When near-interfacial V_O in an amorphous SiO2/InGaZnO4 bilayer, both layers amorphous (at a depth of 3.3 Å in amorphous InGaZnO4 from interface 1, with 1 Ga, 1 In and 2 Zn nearest neighbors) is calculated with HSE (remark: one site in one model), the total spin magnetization in charge state 0 is 0.00 μB and the shortest Ga-In internuclear distance across the vacancy with the defect in charge state 0 is 2.74 angstrom.
When a Si dangling bond (backed by three Si) near the interface of HfO2/SiO2 on Si(001) (model 2) (0.6 Å into the Si from interface 4, the lower (001) face of Si against SiO2) is calculated with HSE (remark: one site in one model), the total spin magnetization in charge state 0 is 1 μB, the shortest bond distance from the Si atom, to a neighboring Si, charge state 0 is 2.337 angstrom, the Q(Si) from IAO analysis, charge state 0 is -0.03 e and the Hirshfeld spin population of the most spin-polarized atom, Si, charge state 0 is 0.58 μB.
When an N dangling bond (backed by two Si) near the interface of nitrided SiO2 on Si(110) (0.2 Å into the Si from interface 2) is calculated with HSE (remark: one site in one model; the defect moves or rebonds away from this site), the total spin magnetization in charge state 0 is 1 μB, the minimum bond length at the N atom (N–Si bond), charge state 0 is 1.722 angstrom, the Q(N) from IAO analysis, charge state 0 is -1.07 e and the Hirshfeld spin population of the most spin-polarized atom, Si, charge state 0 is 0.50 μB.
We ran HSE on interstitial H near the interface of SiO2 on the polar faces of 4H-SiC (4.7 Å into the 4H-SiC from interface 2, the C face, (000-1), of 4H-SiC against SiO2, bonded to 1 C + 1 Si at charge +1, bonded to 3 Si at charge -1) (remark: one site in one model) and found that its total spin magnetization in charge state +1 is 0.00 μB, its minimum bond length at the H atom (H–C bond), charge state +1 is 1.111 angstrom and its Q(H) from IAO analysis, charge state +1 is 0.26 e.
We ran HSE on N replacing O, plus added F, near the interface of an amorphous Al2O3 layer on amorphous InGaZnO4 (0.2 Å into the a-InGaZnO4 from interface 1) (remark: one site in one model) and found that its total spin magnetization in charge state +1 is 1 μB and its Hirshfeld spin population of the most spin-polarized atom, N, charge state +1 is 0.66 μB.
When N replacing O, plus added H, near the interface of an amorphous Al2O3 layer on amorphous InGaZn4O7 (6.4 Å into the a-InGaZn4O7 from interface 1) is calculated with HSE (remark: one site in one model; its depth differs with its charge), the total spin magnetization in charge state +3 is 1 μB and the Hirshfeld spin population of the most spin-polarized atom, N, charge state +3 is 0.65 μB.
When an O vacancy in the interfacial region of orthorhombic Hf0.5Zr0.5O2(100) on amorphous SiO2 (site in the amorphous SiO2 film, 0.7 Å off interface 2, bonds to 1 hafnium and 1 silicon) is calculated with HSE (remark: one site in one model), the total spin magnetization in charge state +2 is 0.00 μB and the shortest Si-Hf internuclear distance across the vacancy with the defect in charge state +2 is 4.97 angstrom.
We ran r²SCAN on an interstitial Cu impurity in a-Si:H with hydrogen concentration of 10 at.% (in the 0 charge state, mean over the most stable site of each cell) (remark: a learned potential made the glass; charge or spin leaves the guest in some cells) and found that its M_tot is 1 μB.
We ran HSE on extra O atom at an interstitial site near the amorphous HfO2/amorphous In3GaZn2O8 interface (5.8 Å into the amorphous In3GaZn2O8 from interface 2, bonded to 1 O at charge +2, bonded to 1 Ga + 2 In + 1 Zn at charge -2) (remark: one site in one model; the defect moves or rebonds away from this site) and found that its total spin magnetization in charge state +1 is 1 μB, its minimum bond length at the O atom (O–Ga bond), charge state +1 is 1.941 angstrom, its Q(O) from IAO analysis, charge state +1 is -0.91 e and its Hirshfeld spin population of the most spin-polarized atom, O, charge state +1 is 0.47 μB.
We ran HSE on a regular Si atom (as a self-trapping site) near the interface of monoclinic HfO2(001) on amorphous SiO2 (0.6 Å deep in the a-SiO2 layer measured from interface 1, bonded to 4 O) (remark: one site in one model) and found that its total spin magnetization in charge state -2 is 0.00 μB.
When Al replacing In, plus added H, near the interface of an amorphous Al2O3 layer on amorphous In3GaZn2O8 (2.3 Å into the a-In3GaZn2O8 from interface 1) is calculated with HSE (remark: one site in one model), the total spin magnetization in charge state -1 is 0.00 μB.
We ran HSE on an N dangling bond (backed by two Si) with Se in place of the N near the interface of SiO2 on Si3N4 (6.0 Å into the a-Si3N4 from interface 2) (remark: one site in one model) and found that its total spin magnetization in charge state 0 is 0.00 μB, its minimum bond length at the Se atom (Se–Si bond), charge state 0 is 2.188 angstrom and its Q(Se) from IAO analysis, charge state 0 is -0.24 e.
We ran HSE on a single Re-for-Mo substitution in a freestanding 2H-MoS2 monolayer strained in plane to εxx = εyy = −2% (remark: such sites, shapes and spins missed their lab check) and found that its net magnetic moment from spin at q = +1 is 0.0 μB, its nearest-neighbour Re–S distance in charge state +1 is 2.36 angstrom, its Bader charge of Re for the defect in charge state +1 is 1.01 e, its net magnetic moment from spin at q = 0 is 1 μB, its nearest-neighbour Re–S distance in charge state 0 is 2.34 angstrom and its Bader charge of Re for the defect in charge state 0 is 1.02 e.
We ran HSE on an O vacancy near the interface of a SiO2 layer on the polar faces of GaN (GaN(000-1)/a-SiO2, N face, interface 2, 2.7 Å into a-SiO2, site coordinated by 2 Si) (remark: one site in one model) and found that its total spin magnetization in charge state 0 is 0.00 μB and its smallest Si-Si interatomic distance across the vacant site (charge state 0) is 2.39 angstrom.
When O on S's site in free-standing monolayer 1T-HfS2 is calculated with HSE (remark: such sites, shapes and spins missed their lab check), the net magnetic moment from spin at q = +2 is 0.0 μB, the nearest-neighbour O–Hf distance in charge state +2 is 2.11 angstrom, the Bader charge of O for the defect in charge state +2 is -1.36 e, the net magnetic moment from spin at q = 0 is 0.0 μB, the nearest-neighbour O–Hf distance in charge state 0 is 2.10 angstrom and the Bader charge of O for the defect in charge state 0 is -1.35 e.
We ran HSE on Sb adatom on free-standing monolayer 2H-WSe2 (remark: such sites, shapes and spins missed their lab check) and found that its net magnetic moment from spin at q = +1 is 2 μB, its nearest-neighbour Sb–Se distance in charge state +1 is 2.60 angstrom, its out-of-plane height of Sb above the monolayer's outer atomic plane in the +1 charge state is 2.52 angstrom, its Bader charge of Sb for the defect in charge state +1 is 0.53 e, its net magnetic moment from spin at q = 0 is 3 μB and its nearest-neighbour Sb–Se distance in charge state 0 is 4.05 angstrom.
When a Ge dangling bond bonded to two Si atoms and one Ge atom near the interface between SiO2 and fully relaxed Si0.5Ge0.5(001) (d_int = 1.4 Å (in Si0.5Ge0.5, from interface #1)) is calculated with HSE (remark: one site in one model), the total spin magnetization in charge state +1 is 0.00 μB, the minimum bond length at the Ge atom (Ge–Si bond), charge state +1 is 2.356 angstrom and the Q(Ge) from IAO analysis, charge state +1 is 0.20 e.
We ran rev-vdW-DF2 on r2SCAN+rVV10 geometries on one NO molecule on free-standing monolayer h-BN with a triangular nine-atom hole (six B and three N) whose 9 rim atoms each carry one H (at the penetration transition state) and found that its net spin magnetisation is 1 μB.
We ran HSE06-D3(BJ) on r2SCAN+rVV10 geometries on one O2 molecule on free-standing monolayer 1H-WS2 with two S vacancies, one in each face and as close as they can be (physically adsorbed) (remark: the molecule can also react with the sheet) and found that its net spin magnetisation is 2 μB and its computed occupied–unoccupied gap at the Brillouin-zone centre (79-atom periodic sheet) is 1.82 eV.
We ran HSE on interstitial vanadium inside the layer in free-standing monolayer 2H-MoTe2 (remark: may be a broken-symmetry spin state; such sites, shapes and spins missed their lab check) and found that its net magnetic moment from spin at q = -2 is 1 μB.